PBEsol run on Cr2Co2NiPt3 (Fmmm) (remark: doubtful) finished: mixing energy relative to CrCoPt2 and CrCoNi2 in the P4/mmm structure = 13.45 meV/atom, Voigt-Reuss-Hill Poisson ratio ν_VRH = 0.247, longitudinal sound speed in the polycrystalline material = 5.438 km/s, transverse wave speed cT in a polycrystalline solid = 3.151 km/s, ΘD (elastic) = 446.9 K